orthorhombic RbGd2CuSe4 (Cmcm, No. 63); r2SCAN+rVV10; electron occupation of the 4p subshell per rubidium atom 6.0; normalized first moment of the occupied Rb 4p projected density of states about the VBM -10.75 eV; electron occupation of the 5d subshell per gadolinium atom 1.9; electron occupation of the 4f subshell per gadolinium atom 7.1; normalized first moment of the occupied Gd 4f projected density of states about the VBM -5.17 eV; electron occupation of the 3d subshell per copper atom 9.7